Computed values

Task: estimate the r2SCAN meta-GGA result for Hf₃SiO₈ in #121 (remark: elastically unstable).
Answer: density ρ 9.07 g/cm3

Q: What does r2SCAN meta-GGA give for Ce₂PS in #141?
A: The imaginary part of the interband dielectric function at 3 eV is 5.1 and the imaginary part of the interband dielectric function at 5 eV is 6.6.

Q: What does HSE06 hybrid DFT give for Na3HF2 in Immm?
A: The calculated lowest direct bandgap is 6.85 eV and the calculated E_gap with SO coupling is 5.86 eV.

Task: estimate the r2SCAN+rVV10 result for YBiTe in #139.
Answer: Y 4d orbital occupancy per atom 1.9, Bi 6s orbital occupancy per atom 1.8, occupied Bi 6s band center relative to the Fermi level -10.93 eV, Bi 6p orbital occupancy per atom 3.4, occupied Bi 6p band center relative to the Fermi level -2.76 eV and Te 5s orbital occupancy per atom 1.7

Q: What does r2SCAN meta-GGA give for ScZrCu in #12?
A: The volume is 19.4 Å^3/atom.

Q: What does r2SCAN+rVV10 give for TlScTe₂ in #194?
A: The average net Bader charge per Tl atom is 0.50 e, the average net Bader charge per Sc atom is 1.69 e and the average net Bader charge per Te atom is -1.10 e.

Task: estimate the r2SCAN+rVV10 result for Cs₃RbTh₂Te₆ in #12.
Answer: volume 44.2 Å^3/atom

Q: What does r2SCAN meta-GGA give for HoMnGe in #62?
A: The resistivity × MFP, worst axis is 30.3 ×10⁻¹⁶ Ω m².

Q: What does HSE06 hybrid DFT give for CsAg₂YBr₆ in #146?
A: The calculated bandgap is 3.19 eV.

Task: estimate the r2SCAN meta-GGA result for ordered NiGa₀.₂₅Al₀.₇₅ in #146.
Answer: distance between the nearest nickel and aluminum atoms 2.39 Å and distance between the nearest nickel and gallium atoms 2.39 Å

Task: estimate the r2SCAN+rVV10 result for Li2CaAt4 in C2/m.
Answer: energy above hull (E_hull) 26 meV/atom, density ρ 5.93 g/cm3 and formation energy with SOC -1.177 eV per atom

Task: estimate the r2SCAN meta-GGA result for La12SnSi6 in Im-3.
Answer: C11 73.4 GPa, C12 26.1 GPa and C44 5.3 GPa